Calculated properties

formula; space group; case; functional; remark; result
polar orthorhombic (Pca21) Hf₀.₅Zr₀.₅O₂ with Ge on 6.25% of the cation sites; -; (001) layer strained biaxially by -3%, random alloy modelled by a single Hf₁₅Zr₁₅Ge₂O₆₄ SQS, no domain walls, long axis as 1 and polarization direction as 3, fluorite taken as the nonpolar reference; r²SCAN; "not checked against measurements; functionals disagree widely"; piezoelectric modulus e33 -0.27 C/m2
pristine monoclinic HfO₂(001); -; "surface Hf atom (bonded to 6 O; 0.9 Å below the adsorbate-free surface's top heavy atom) beside reacted H2S (split into SH (on Hf) and H (on O)), adsorption density 0.95 nm⁻²"; HSE06 ΔSCF on r²SCAN+rVV10 geometries; "its lab check passed, but had no case like this; the surface is metastable, as it has a lower form; other products may be lower; less sure for a transition metal in a compound"; binding energy offset of the hafnium 4f7/2 photoemission peak from the substrate's own peak 0.06 eV
β-SiC; -; C self-interstitial (Cᵢ), 3C polytype, charge +1, spin 1/2, about D2 symmetry, nucleus: C with 4 Si at 1.84 to 1.90 Å, 2.79 Å from the atom with the most spin, mean of 4 alike; DD-PBE0 on HSE06 geometries; -; "isotropic HFCC for ¹³C 19.7 MHz; b(¹³C) (where A∥ = a + 2b) 3.50 MHz; N↑ − N↓ in the atom's Voronoi cell 0.034 electrons"
amorphous Si3N4 with 4.3 NH2 and 4.3 NH per nm²; -; "reaction [C2H3O2]* + MoO2Br2 → Br* + [C2H3O2]MoO2Br at a full inhibitor layer of acetic acid (bound by AcOH + NH2* → C2H3O2* + NH3; 4.3 per nm²), less one molecule per cell,, 1.16 nm² cell"; HSE06-D3(BJ)//r²SCAN+rVV10; "not checked against measurements; from a constrained structure, not a true saddle; its edge-sharing tetrahedra may be unusually reactive; one patch of a glass that a learned potential made; the slab has a lower form"; "TS energy relative to separated reactants 0.63 eV; energy barrier with respect to the adsorbed state 2.13 eV"
aqueous cleavage of the Al-N bond of [Al(OH)3-NH2]⁻ (a cluster model of AlN in an alkali) by acid hydrolysis with H3O⁺; -; hydrolysis in 1 M etchant with 3 extra explicit solvent waters; ωB97M-V/C-PCM//B3LYP-D4; "this method missed its lab check; the change with temperature is unreliable; the metal has fewer neighbors than in many solids, so may react far more easily than its film; the metal may hold too few waters; ωB97M-V's barriers on metals are below measured ones"; "log10 of the pseudo-first-order Eyring rate constant per bond in s⁻¹ at 80 °C and 1 mol/L etchant 9.4; log10 of the pseudo-first-order Eyring rate constant per bond in s⁻¹ at 160 °C and 1 mol/L etchant 10.3"
CoCl* dissociation to Co* + Cl* at the Al/Co-terminated CoAl(110) surface; -; -; optB88-vdW//rev-vdW-DF2; "this method puts whole depositions too far uphill; the program warned about an electronic state"; ΔEr (each adsorbed species calculated separately) 0.03 eV
F-substituted α-quartz SiO₂(0001) (7.0 O nm⁻² removed from the clean siloxane surface, 2 F added per O removed); -; periodic surface cell, 1.44 nm² in area; HSE06//r²SCAN+rVV10; a rebuilt layer, which a real surface needn't reach; shift of the vacuum level from the unmodified surface, relative to the potential deep in the slab 0.65 eV
gas-phase ion-pair formation e⁻ + AlCl(OMe) → Al(OMe)⁺ + Cl⁻ + e⁻; -; -; ωB97M-V//ωB97X-D3(BJ); not checked against measurements; thermochemical threshold Eth(0 K) 8.06 eV
hydrogenated amorphous silicon carbonitride (SiCN:H) with 39% H (modelled as Si36N22C28H54); -; reaction Si-C + HBr → Si-Br + H-C of one molecule with one Si-C bond, at one 1.87 Å bond picked as typical, with the attacked Si bonded to 1 N and 3 C, and the leaving C to 2 H and 2 Si at angles of 105°, 113° and 117° to the bond; transition-state theory on r²SCAN+rVV10; "not checked against measurements; the glass is a bond-switching model; other bonds change too; the highest of 2 saddles; no tunnelling or back reaction"; "log10(A/s⁻¹) at 25 °C (ZPE term included in A) 10.4; log10 rate coefficient (s⁻¹, molecule already at the bond, 400 °C) -6.7; decadic logarithm of the rate in s⁻¹, normalised per bond, with the dissolved molecules in equilibrium with 1 bar of gas at 400 °C -10.0; log10(A/s⁻¹) at 400 °C (ZPE term included in A) 11.1; log10 rate coefficient (s⁻¹, molecule already at the bond, 900 °C) 1.0; decadic logarithm of the rate in s⁻¹, normalised per bond, with the dissolved molecules in equilibrium with 1 bar of gas at 900 °C -3.4"
Lu-doped wurtzite GaN with Lu on 33.3% of cation sites; -; (0001) layer biaxially strained by +3%, one Ga₃₂Lu₁₆N₄₈ quasirandom cell, no configurational averaging; r²SCAN+rVV10; -; "average Bader charge of Ga 1.62 e; average Bader charge of Lu 1.96 e; average Bader charge of N -1.73 e"
monoclinic ZrO2; P21/c; C on O's site next to a vacancy of O, in its lowest form at each charge; DD-r²SCAN; not checked against measurements; "ε(−1/0) − Ev 4.75 eV; pressure derivative of the (0/-1) level position above the valence-band maximum 7 meV/GPa; pressure coefficient of EC − ε(0/-1) -5 meV/GPa"
surface dissociation step SiCl₂I* + * → SiCl₂* + I* on Ni/Si-terminated NiSi(111); -; -; optB88-vdW//rev-vdW-DF2; not checked against measurements; ΔEr (each adsorbed species calculated separately) -0.64 eV
polar o-ZrO₂ (Pca2_1) with a cation sublattice that is 12.5% Nb and 3.12% vacant, the vacancies compensating the Nb; -; unstressed, one Zr₂₇Nb₄O₆₄ SQS, uniform polarization inversion, SA-type oxygen displacement across the cation planes, Pbcm structure on the path; HSE06 on r²SCAN+rVV10 geometries; -; calculated Eg (at the transition state) 4.53 eV
wurtzite BeO; No. 186; Ni substitutional on Be (Ni_Be); r²SCAN with HSE06 band edges; this method missed its lab check; lowest stable net charge -2 e
XeF₂ adsorbed on Cl-terminated Si(100)-(2×1) with one Cl per dimer atom; -; coverage 0.85 per nm², reacted: split into Xe (unbound) and 2 × F (on Si), 2 Xe-F bonds opened; ωB97M-V//r²SCAN+rVV10; "not checked against measurements; other products may be lower"; adsorption energy with surface reaction, referenced to the gas-phase molecule (exothermic negative) -6.89 eV
Ca,Nb-codoped polar orthorhombic Hf₀.₅Zr₀.₅O₂ (Pca2₁) with 6.25% Ca and 12.5% Nb on the cation sites; -; stress-free, one Hf₁₃Zr₁₃Nb₄Ca₂O₆₄ SQS, homogeneous ferroelectric reversal along the tetragonal-mediated path; HSE06 on r²SCAN+rVV10 geometries; the tetragonal structure is no minimum here, so the path may pass by others; calculated Eg (at the transition state) 4.59 eV